Simulation summary

YSbAs2 (space group Pm) by r²SCAN+rVV10 => single-crystal elastic constant C46 4.7 GPa